Computed values

- trigonal ordered Sn0.5Ge0.5(10-10) surface in P-3m1, trigonal, 11.1 Å film, hydrogen-capped: PBEsol distance between the film's outermost nuclei other than H 9.046 Å, shortest distance between two atoms other than H 2.467 Å
- monoclinic ordered Si0.5Ge0.5(001) surface in C2/c, monoclinic, 7.2 Å film, hydrogen-capped: r²SCAN distance between the film's outermost nuclei other than H 6.891 Å, shortest distance between two atoms other than H 2.301 Å
- zinc-blende Si0.5Sn0.5(110) surface, 6.4 Å film, hydrogen-capped: PBE distance between the film's outermost nuclei other than H 4.223 Å, shortest distance between two atoms other than H 2.604 Å
- 2H-SiC in P63mc, (10-10) surface, 10.7 Å film, hydrogen-capped: r²SCAN distance between the film's outermost nuclei other than H 8.827 Å, shortest distance between two atoms other than H 1.869 Å
- α-tin(110) surface, 4.7 Å film, hydrogen-capped: LDA distance between the film's outermost nuclei other than H 2.200 Å, shortest distance between two atoms other than H 2.762 Å
- hexagonal ordered Ge0.75Si0.25(10-10) surface in P6_3mc, hexagonal, 10.4 Å film, hydrogen-capped: PBE distance between the film's outermost nuclei other than H 9.231 Å, shortest distance between two atoms other than H 2.421 Å
- SnGe3 in R3m, (11-20) surface, 4.2 Å film, hydrogen-capped: PBEsol distance between the film's outermost nuclei other than H 2.149 Å, shortest distance between two atoms other than H 2.434 Å
- orthorhombic ordered Sn0.25Si0.75(010) surface in Fmm2, orthorhombic, 19.3 Å film, hydrogen-capped: r²SCAN distance between the film's outermost nuclei other than H 17.97 Å, shortest distance between two atoms other than H 2.360 Å
- monoclinic ordered Ge0.8Si0.2(100) surface in C2/m, monoclinic, 5.8 Å film, hydrogen-capped: PBE distance between the film's outermost nuclei other than H 4.622 Å, shortest distance between two atoms other than H 2.420 Å
- tetragonal Si3GeSn2(100) surface in I-4m2, tetragonal, 8.3 Å film, hydrogen-capped: PBEsol distance between the film's outermost nuclei other than H 6.262 Å, shortest distance between two atoms other than H 2.399 Å
- orthorhombic Ge2Si(100) surface in Pmn2_1, orthorhombic, 6.0 Å film, hydrogen-capped: PBE distance between the film's outermost nuclei other than H 3.990 Å, shortest distance between two atoms other than H 2.410 Å
- hexagonal-diamond germanium(10-10) surface in P6_3/mmc, hexagonal, 3.5 Å film, hydrogen-capped: PBEsol distance between the film's outermost nuclei other than H 1.073 Å, shortest distance between two atoms other than H 2.431 Å